Within r2SCAN meta-GGA, La4Si2O7Se3 (I4_1/amd) is found to have an electron occupation of the 2p subshell per oxygen atom of 5.0, a mean energy of the filled oxygen 2p states measured from the valence band edge of -4.36 eV, an electron occupation of the 4p subshell per selenium atom of 4.6 and a mean energy of the filled selenium 4p states measured from the valence band edge of -1.40 eV.
Ca2Pt9Al16 (Immm) was studied in r2SCAN meta-GGA, where its interband imaginary permittivity ε″ at 3 eV equals 11 and its interband imaginary permittivity ε″ at 5 eV equals 7.3.
Within r2SCAN meta-GGA, Sc4RuPd2In (R-3m) is found to have an unscreened intraband plasma energy of 4.67 eV, a minimum principal-axis bare plasma energy ħω_p,min of 4.57 eV, a lowest volume plasmon energy Ep of 12.21 eV, a total solar absorptance of an opaque surface of 42 %, a VLT (10 nm film) of 36 % and a hyperbolic bandwidth of 0.00 eV.
SrIr4Ge6 (I-42m) was studied in r2SCAN meta-GGA, where its avg. Bader charge (Sr) equals 1.40 e, its avg. Bader charge (Ir) equals -0.89 e and its avg. Bader charge (Ge) equals 0.36 e.
Within r2SCAN meta-GGA, V2Ni (Fmmm) is found to have an atomic volume of 12 A^3/atom.
Within r²SCAN+U shifted to the HSE06 gap, Rb2NaFeOF5 (I4mm) is found to have a n⊥c (λ = 589 nm) of 1.54 and a c-axis refractive index at 589 nm of 1.78.
Within r2SCAN meta-GGA, Mg5Pd2Pt (Pbam) is found to have an ε′(633 nm) of -12 and a dielectric loss factor ε″ at 633 nm wavelength of 10.
FeCoGa (P-3m1) was studied in r2SCAN meta-GGA (remark: metallic, and in good metals electrons carry most of the heat), where its K/G equals 3.24, its longitudinal acoustic velocity equals 5.08 km/s, its transverse elastic wave velocity vt equals 2.38 km/s, its mean acoustic wave velocity equals 2.68 km/s, its Debye temperature TD equals 348 K and its κL,min equals 1.0 W/(m K).
Within r²SCAN+rVV10, Ba2MnAs2 (Ibam) is found to have a magnetic moment of 0.0 μB/atom.
SrRh2O6 (P-31m) was studied in r2SCAN meta-GGA, where its in-plane (ab) hole effective mass equals 2.9 m_0 and its hole effective mass along the c axis equals 4.0 m_0.
Within HSE06 hybrid DFT, CsCr(PO4)2 (P-3) is found to have a computed single-spin-channel band gap of 3.92 eV.
Within r²SCAN+rVV10, NaCeSe4 (P4/nbm) is found to have a closest Se–Se contact distance of 2.40 Å, a minimum Ce–Se interatomic distance of 3.06 Å and a minimum Na–Se interatomic distance of 3.14 Å.
Within r2SCAN meta-GGA, Mg3Ga2Al3 (P6_3/mmc) is found to have an ε′(633 nm) of -29 and a dielectric loss factor ε″ at 633 nm wavelength of 38.
Within r²SCAN shifted to the HSE06 gap, BaGaB4O8(OH)·H2O (C2/c) is found to have a direct absorption edge (α = 1 μm⁻¹) of 7.44 eV, a computed onset energy in excess of the band gap Eg of 0.41 eV, a direct absorption edge (α = 10 μm⁻¹) of 8.28 eV, an α_dir(589 nm) of 0.00 per μm and an ideal solar cell efficiency for a 0.5 μm thick absorber with direct absorption only of 0.0 %.
Within r²SCAN+U, In3NpCl7 (Cm) is found to have a minimum Np–Cl interatomic distance of 2.63 Å and a minimum In–Cl interatomic distance of 2.77 Å.
Within r2SCAN meta-GGA, RaGaH5 (P2_1) is found to have a ΔHf of -0.3 eV/atom.
Within r2SCAN meta-GGA, Sr2Au3Zn4Bi (P-4m2) is found to have a reflectance at 450 nm of 64 %, a reflectance at 550 nm of 62 %, a reflectance at 633 nm of 62 % and a reflectance at 650 nm of 63 %.
The 193Ir Mössbauer spectrum of NiIr2Ga3 (P4/mmm) was studied in r2SCAN meta-GGA, where its iridium isomer shift referenced to metallic iridium equals -1.04 mm/s.
Within r²SCAN+rVV10, orthorhombic CuGeO3 (Pmma) is found to have an electron m* (∥ b) of 1.4 m_0, a me*[001] of 16 m_0 and an electron effective mass me* along the a direction of 30 m_0.
YScSe3 (R3) was studied in r²SCAN+rVV10, where its electron effective mass equals 1.50 m_0.
Pd8BiTe2 (C2/m) was studied in r2SCAN meta-GGA, where its electron occupation of the 5s subshell per tellurium atom equals 1.8, its occupied Te 5s band centre relative to EF equals -12.45 eV, its electron occupation of the 5p subshell per tellurium atom equals 4.0 and its occupied Te 5p band centre relative to EF equals -4.85 eV.
Within r²SCAN+rVV10, Cs2CaBr4 (I4/mmm) is found to have a magnitude of CQ(Ca) of 0.394 MHz and a highest Ca NQR frequency of 0.085 MHz.
Within r²SCAN+rVV10, Tl2PbPaCl8 (Pmmm) is found to have a modulus of the Pa atomic spin moment with SO coupling of 0.85 μ_B.
Within r²SCAN + spin-orbit coupling, Ba2YScO5 (Cmc2_1) is found to have a spin splitting of the valence band of 3 meV and a spin splitting ΔCB of 0.00 meV.
Within r²SCAN+U, NaAg2NiCl6 (P1) is found to have a magnitude of CQ(Ni) of 6.44 MHz and a highest Ni NQR frequency of 3.22 MHz.
Y4TaN5 (I4) was studied in r2SCAN meta-GGA, where its shear elastic modulus equals 130 GPa, its Young's modulus E equals 309 GPa, its Poisson coefficient equals 0.19, its crystallographic density Dx equals 7.36 g cm⁻³, its B equals 164 GPa and its Ranganathan–Ostoja-Starzewski anisotropy index equals 0.14.
Within r2SCAN meta-GGA, Sc3Ir7B2 (Cmmm) is found to have a N(EF) of 0.45 per eV per atom.
Within r2SCAN meta-GGA, ScRh2Sn2 (Pmmn) is found to have an electron occupation of the 3d subshell per scandium atom of 1.8, an occupied Sc 3d band centre relative to EF of -2.42 eV, an electron occupation of the 4d subshell per rhodium atom of 8.5, an occupied Rh 4d band centre relative to EF of -2.76 eV, an electron occupation of the 5s subshell per tin atom of 1.4 and an occupied Sn 5s band centre relative to EF of -7.95 eV.
Cs4RuO4 (C2/m) was studied in r²SCAN+rVV10, where its E(VB) − E(VB−1) in the spin channel of the valence-band maximum equals 0.01 eV.
AgFeCr2O8 (P-3m1) was studied in r²SCAN+U, where its electron effective mass in the ab plane equals 1.3 m_0 and its me*[001] equals 15 m_0.
Within r2SCAN meta-GGA, Y2ScRhAl3Ge2 (Amm2) is found to have a B0 of 104 GPa.
Sr3Ge2As4 (P2_1/c) was studied in r²SCAN+rVV10, where its shear elastic modulus equals 33.4 GPa, its Young's modulus E equals 81.7 GPa, its Poisson coefficient equals 0.22, its crystallographic density Dx equals 4.81 g cm⁻³, its B equals 48.7 GPa and its Ranganathan–Ostoja-Starzewski anisotropy index equals 0.67.